DFT results

InGaZnO4 in the amorphous state, In atom (neighbours O at 2.01, 2.10 and 2.15 Å; H at 1.78 Å; nearest metal Ga at 3.17 Å; 1.78 Å from the defect) at an O vacancy holding two H (charge 0; as two H on metals; the missing O was bonded to 3 In and 1 Zn; nearest metals In at 2.1 Å, In at 2.3 Å, Zn at 2.3 Å, In at 2.4 Å and Zn at 2.9 Å)
functional: r2SCAN ΔSCF
remark: not checked against measurements; a learned potential made the glass; includes a lasting rearrangement of the glass
core-level In 3d binding-energy shift (relative to its element's mean in the defect-free film): 0.13 eV